Simulation summary

Q: What does AM05 give for ZrCo3B2 [P6/mmm, no. 191] (using the GdCo3B2 cell parameters)?
A: The magnetization M is 0.00 μ_B/atom.

Q: What does DFT (r2SCAN) give for MnZrSiO5 [P-1]?
A: The magnetization M is 0.00 μ_B/atom.

Q: What does DFT (PBE) give for Co2PtAl [Pmmm, no. 47] (-0.8% biaxial strain parallel to (100))?
A: The magnetization M is 0.64 μ_B/atom.

Task: estimate the PBE+U result for Sr4Mn6SO16 [Fmm2, no. 42].
Answer: magnetization M 0.00 μ_B/atom

Q: What does DFT (PBE) give for V2Ni12P7 [P-6, no. 174]?
A: The magnetization M is 0.00 μ_B/atom.

Task: estimate the LAK result for MnNiAgIn [P4mm, no. 99] (remark: not the ground state).
Answer: magnetization M 1.03 μ_B/atom

Task: estimate the DFT-LDA result for cementite-type Co3C.
Answer: magnetization M 0.67 μ_B/atom

Q: What does DFT (PBEsol) give for FeCoNi2 [Pmma] (+0.8% biaxial strain in the (001) plane)?
A: The magnetization M is 1.35 μ_B/atom.